Calculated properties

When interstitial C at the Si core of the Frank partial of vacancy type in SiC (P63mc) (4H polytype, Burgers vector 1/4[0001], line along ⟨11-20⟩, fault plane (0001), lowest core structure found, one defect per 12.3 Å of line) is calculated with HSE06 on r²SCAN geometries (remark: the same calculation in r2SCAN missed its lab check in Si; may include the metastable core's own relaxation), the dislocation binding energy for a Fermi level 0.59 eV above the valence band maximum, positive if attractive is 5.41 eV and the dislocation binding energy for a Fermi level 2.27 eV above the valence band maximum, positive if attractive is 6.02 eV.